Calculated properties

otherwise H-covered 4H-SiC(000-1) with bilayer steps, band of the umbrella of SiH3 bonded to Si (one mode per cell) at the reacting site after the step SiH4(g) → SiH3* + H* (at an atom of a step's edge and the lower terrace's nearest (bare Si and bare C); with very narrow terraces), 2.6 nm² cell; GGA-PBEsol (remark: the product may have lower forms); harmonic wavenumber: 834 cm-1
silicon-I, As<sub>Si</sub>-O<sub>i</sub> pair, charge +1, Cs symmetry, local vibrational mode: the 2nd highest of 2, mostly of atoms other than the defect's O; RPBE at r2SCAN's lattice; harmonic wavenumber (64-site cell, one k-point): 616 cm-1